First-principles data

formula & system & method & remark & O K-edge XANES onset energy at σ = 0.25 Mb [eV] & O K-edge absorption centroid position in the 528–548 eV window [eV] & oxygen K-shell absorption peak energy E_p (only peak) [eV] \\
\hline
InGaZnO4 (amorphous, quench rate = 270 K/ps) & O atom (neighbours Ga at 1.92 Å (which has 4 O), Zn at 1.96 Å (4 O), Zn at 2.07 Å (4 O), Zn at 2.08 Å (4 O); 2.9 Å from the defect) at an O vacancy (charge +2; the missing O was bonded to 2 In and 2 Zn; nearest metals In at 2.4 Å, Zn at 2.4 Å, In at 2.4 Å, Zn at 2.5 Å and Zn at 3.2 Å), spectrum broadened by 1 eV, photon energies calibrated using the experimental ZnO peak & r2SCAN with a full core hole & such values missed their lab check; a learned potential made the glass & 532.57 & 538.22 & 534.9 \\